Calculated properties

formula	system	functional	remark	ionization energy averaged over both surfaces [eV]	mean electron affinity of the two faces [eV]	calculated VBM–CBM gap (counting any surface states) [eV]
slab model of the monoclinic ZrO2 (110) surface (P21/c, free-standing, 8 cation layers)	H2O uptake: 2 per 39 Å² per face	one-shot HSE06 on r2SCAN+rVV10 orbitals and geometries	not checked against measurements; sensitive to the arrangement of H; the k-mesh can miss a band edge	6.64	1.17	5.5